Compound & System & Method & Shortest bond from adsorbate C to surface As [Å] & Shortest bond from adsorbate O to surface Ga [Å] & Largest change in C-C bond length on adsorption [Å] & Largest change in C-O bond length on adsorption [Å] & Largest change in O-H bond length on adsorption [Å] \\
\hline
hexafluoroacetylacetone (enol) adsorbed on bare GaAs(110) & coverage 0.74 per nm², intact & r²SCAN+rVV10 & 2.05 & 1.88 & 0.132 & 0.111 & -0.038 \\